Simulation summary

magnesium-doped tetragonal Hf0.5Zr0.5O2 (space group P42/nmc) with Mg on 3.12% of its cation sites and compensating vacancies on 1.56% of its O sites, on a (111) polar-phase template at -1% epitaxial strain, in its own energetically favored orientation, one Zr16Hf15MgO63 quasirandom configuration; r²SCAN+rVV10 (remark: the tetragonal cell is distorted, and is tetragonal only on average); ECN of Mg 4.8; average first-shell bond length of Mg 2.060 Å; ECN of Hf 6.6; average first-shell bond length of Hf 2.128 Å; ECN of Zr 6.7; average first-shell bond length of Zr 2.150 Å
Mo(NtBu)2(NMe2)2 adsorbed on bare TiN(100), adsorbed without dissociation, 0.56/nm²; r²SCAN+rVV10; shortest bond length between an N atom of the adsorbate and an Ti atom of the surface 1.94 Å; shortest bond length between an Mo atom of the adsorbate and an N atom of the surface 2.06 Å; largest Δr(Mo–N) upon adsorption 0.296 Å; largest Δr(C–N) upon adsorption 0.031 Å; largest Δd(C-C) on adsorption 0.012 Å
solid Y(C8H17N2)3 (C8H17N2 has SMILES CC[N-]C(C)=NC(C)(C)C), hypothetical P21/c molecular crystal with 4 formula units in the primitive cell, packing taken from the Gd analog; rev-vdW-DF2 (remark: this method missed its lab check on differences between like compounds; this functional's sublimation energies depend on the pseudopotentials); sublimation energy excluding zero-point and thermal contributions 154.0 kJ mol⁻¹; sublimation enthalpy at 298 K, estimated as the static lattice energy magnitude minus 2RT 149.1 kJ mol⁻¹; negative of the intermolecular lattice energy 162.0 kJ mol⁻¹; negative of the intramolecular strain energy in the crystal -7.9 kJ mol⁻¹
gas-phase abstraction Ru(CH2CHCHCH2)(PhEt) + CH3 → Ru(cyclo[C(CHCH3)CHCHCHCHCH])(CH2CHCHCH2) + CH4, PhEt: ethylbenzene; ωB97M-V//ωB97X-D3(BJ) (remark: this method missed its lab check on activation energies); activation enthalpy at 298 K relative to the separated reactants on the doublet surface 38.2 kJ mol⁻¹
the reactant complex of the gas-phase reaction Ru(EtCp)(dmpd) + Si(OH)(NH2)3 → Ru(OSi(NH2)3)(dmpd) + EtCpH, singlet; second reactant: a molecular model of a silanol on nitride; surface modeled: silicon nitride; EtCpH: 1-ethylcyclopentadiene, dmpd: 2,4-dimethylpentadienyl; PBE0-D3(BJ)//ωB97X-D3(BJ) (remark: not checked against measurements); enthalpy change from the free reactants at 298 K -35.5 kJ mol⁻¹
gaseous ZnCl2(C2H4), name: dichloro(ethylene)zinc; ωB97M-V without VV10//ωB97X-D3(BJ) (remark: not checked against measurements); mean static electronic polarisability 11.5 Å3
vacancy-compensated Mg-doped Pca2₁ HfO2, Mg on 3.12% of cation sites and vacancies on 1.56% of O sites, film orientation (001), biaxial strain 0%, one Hf31MgO63 SQS, switching path: uniform, polar ↔ spacer layer swap; r²SCAN+rVV10; anion switching displacement relative to the cations (mean) 0.550 Å; effective anion charge averaged over the switching path -1.95 e
W(100) slab with a single Ta-for-W substitution at 1.5 Å depth; rev-vdW-DF2; Ta height above the topmost atoms of the clean surface -1.45 Å; off-center displacement of Ta 0.03 Å; closest tantalum–tungsten contact distance 2.55 Å; Bader net atomic charge Q(Ta) 0.66 e; largest host-lattice atomic displacement u_max 0.07 Å
h-BN (P63/mmc), N on B's site, at the measured lattice, charge 0; r2SCAN (remark: such values missed their lab check, which had only other elements); ΔEB(B 1s) relative to the perfect crystal (initial state, mean of 6 atoms 2.5 Å from the defect centre) 0.20 eV; ΔEB(B 1s) relative to the perfect crystal (initial state, mean of 2 atoms 3.3 Å from the defect centre) -0.08 eV
aqueous [Cr(H2O)6]³⁺, octahedral, quartet; B3LYP-D4/C-PCM with no outer waters; bond length r(O-H) at the H bearing the most positive charge 0.974 Å; zero-point energy 400.4 kJ mol⁻¹; CN_Cr 6
zinc blende InP, O_P, charge-state-specific ground-state geometry; HSE06; Ω_rel for q = +1 with EF at the valence-band maximum -19.7 Å3; relaxation volume of the defect with charge +1, electron chemical potential at the CBM -5.5 Å3; strain derivative of the defect formation energy, dE_f/dε, for biaxial tension in the (001) plane, q = +1, EF at the VBM 79 meV/%; dE_f/dε (uniaxial stress ∥ [110], tensile ε > 0, q = +1, EF = E_VBM) 39 meV/%
Ru (#194), unsupported (10-10) film with a thickness of 3.05 nm, made, 26 atomic layers, both surfaces Ru-terminated and cleaved 0.78 Å above the next layer, T = 300 K, transport along [0001]; r2SCAN (remark: not checked against measurements; magnetic here, unlike the bulk, perhaps spuriously; functionals differ widely on its moments); ballistic electrical conductance per unit width with a rigid -0.2 eV shift of the Fermi level 49.8 G₀/nm; ballistic electrical conductance per unit width with a rigid -0.1 eV shift of the Fermi level 47.7 G₀/nm; ballistic electrical conductance per unit width with a rigid +0.1 eV shift of the Fermi level 45.1 G₀/nm; ballistic electrical conductance per unit width with a rigid +0.2 eV shift of the Fermi level 45.3 G₀/nm